Q: What does r2SCAN+rVV10 give for amorphous In52Si27W16Ga5 oxide (remark: a learned potential made the glass)?
A: The density is 5.542 g/cm³, the Young's modulus is 80.122 GPa, the mean coordination of the cations is 5.043, the mean bond length is 1.976 Å and the formation energy is -2.211 eV/atom.